DFT results

| crystal | case | method | remark | quadrupole coupling C_Q of ⁷¹Ga [MHz] | field-gradient asymmetry η |
|---|---|---|---|---|---|
| amorphous InGaZnO4 of low density (4.75 g/cm³) | Ga atom (bonded to 3 O and 1 H; to 4 O without the defect; 1.75 Å from the defect) at an O vacancy holding one H (charge +1; as H on metal; the missing O was bonded to 2 Ga and 1 Zn; nearest metals Ga at 1.7 Å, Ga at 1.9 Å, Zn at 2.3 Å, Ga at 3.6 Å and In at 3.8 Å) | DFT-r2SCAN | such values missed their lab check; a learned potential made the glass | 25.8 | 0.65 |